First-principles data

| Compound | Symmetry | System | Theory | Remark | Result |
|---|---|---|---|---|---|
| rock-salt SrO | Fm-3m | Rb substituting for Sr, 1 in 16 | DFT-PBEsol | - | total spin moment per cell 1 μB; maximum local spin moment 0.144 μB |
| W5S7Se3 | - | antimony incorporated on the sulfur sublattice (site 3 of 7) in a sheet, on 1 of 14 sublattice sites | DFT-PBEsol | - | total spin moment per cell 1 μB; maximum local spin moment 0.164 μB |
| Cs2NaLi3As2 | Pm, monoclinic | mercury incorporated on the sodium sublattice, on 1 of 4 sublattice sites | r2SCAN+D3(BJ) | - | total spin moment per cell 0.964 μB; maximum local spin moment 0.124 μB |
| Li2BF5 | I4_1/amd, tetragonal | neutral fluorine vacancy defect (4-fold site), 32-atom simulation cell | DFT-PBEsol | - | total spin moment per cell 1.001 μB; maximum local spin moment 0.019 μB |
| Cs2Li4AsSb | Pmm2, orthorhombic | neutral antimony vacancy defect, 32-atom simulation cell | HISS | - | total spin moment per cell 1 μB; maximum local spin moment 0.026 μB |
| Mg2SiO4 | P-3m1, trigonal | niobium incorporated on the silicon sublattice, on 1 of 6 sublattice sites | DFT-PBEsol | - | total spin moment per cell 1 μB; maximum local spin moment 0.458 μB |
| CrRu2Co | P4/mmm, tetragonal | neutral boron interstitial defect, 32-atom simulation cell | DFT-PBEsol | doubtful | total spin moment per cell 0.000 μB |
| KFeFCl2 | P4/mmm, tetragonal | sulfur incorporated on the fluorine sublattice, on 1 of 6 sublattice sites | DFT-PBEsol | doubtful | total spin moment per cell 0.000 μB; maximum local spin moment 3.343 μB |